Calculated properties

(101) surface of α-cristobalite SiO₂ with a single-silanol density of 4.9 nm⁻², N atom (in C4H13N2Sn; bonded to 2 C and Sn; accepting an H bond from O; one of 2 alike) of the adsorbed product of the step O-Sn(NMe2)3* → O-SnH(NMe2)2* + MeN=CH2 (earlier: Sn(NMe2)4 binds at O-H and loses NMe2 as HNMe2), surface coverage 0.61 nm⁻² by PBEsol ΔSCF on r²SCAN+rVV10 geometries (remark: its lab check passed, but had no case like this; the product may have lower forms) => core-level N 1s binding energy (from the vacuum level of the adsorbate-free surface, calibrated to one measured line) 404.66 eV
bare β-Si3N4(0001), N atom (bonded to 2 H and C, and to Si of the surface) of intact adsorbed aniline, coverage 0.67 per nm² by r²SCAN ΔSCF on r²SCAN+rVV10 geometries (remark: its lab check passed, but had no case like this; the surface is metastable, as it has a lower form) => core-level N 1s binding energy (from the vacuum level of the adsorbate-free surface, calibrated to one measured line) 407.32 eV, core-level N 1s binding-energy shift (relative to the substrate's own line) 4.68 eV, initial-state part of the N 1s shift (relative to the substrate's own line) 3.79 eV, final-state (screening) part of the N 1s shift (relative to the substrate's own line) 0.89 eV
a-HfO₂ (6.7 OH/nm²), N atom (bonded to 2 C and Zr; one of 2 alike) of intact adsorbed ZrCp(NMe2)3, surface coverage 0.84 nm⁻² by HSE06 ΔSCF on r²SCAN+rVV10 geometries (remark: its lab check passed, but had no case like this; one small patch, and a learned potential made the glass; a bond of the surface opens) => core-level N 1s binding energy (from the vacuum level of the adsorbate-free surface, calibrated to one measured line) 402.00 eV
clean Ru(0001), N atom (bonded to C and N, and to Ru of the surface) of intact adsorbed 1,2,4-triazole, surface coverage 0.99 nm⁻² by RPBE ΔSCF on r²SCAN+rVV10 geometries (remark: its lab check passed, but had no case like this) => core-level N 1s binding energy (from the Fermi level, calibrated to one measured line) 398.87 eV
clean (10-10) surface of AlN, surface N atom (bonded to H and 3 Al; level with the adsorbate-free surface's top heavy atom) beside reacted EtSH (split into C2H5S (on Al) and H (on N)), surface coverage 1.08 nm⁻² by r²SCAN ΔSCF on r²SCAN+rVV10 geometries (remark: its lab check passed, but had no case like this; other products may be lower) => core-level N 1s binding energy (from the vacuum level of the adsorbate-free surface, calibrated to one measured line) 402.36 eV, core-level N 1s binding-energy shift (relative to the substrate's own line) 1.26 eV, initial-state part of the N 1s shift (relative to the substrate's own line) 0.61 eV, final-state (screening) part of the N 1s shift (relative to the substrate's own line) 0.65 eV
TiN(001)/a-HfO₂/TiN(001) stack with 5.2 extra O atoms per nm², mean line of the regular N atoms inside the electrode in a stack by PBEsol ΔSCF on r²SCAN geometries (remark: one small model of the interface; the stack has a lower, rebuilt form) => core-level N 1s binding energy (from the Fermi level, calibrated to one measured line) 397.50 eV
bare α-Al2O3(0001), N atom (bonded to 3 Si, and to Al of the surface) of intact adsorbed trisilylamine, coverage 0.73 per nm² by PBEsol ΔSCF on r²SCAN+rVV10 geometries (remark: its lab check passed, but had no case like this; at best metastable, as a reacted form is lower) => core-level N 1s binding energy (from the vacuum level of the adsorbate-free surface, calibrated to one measured line) 403.25 eV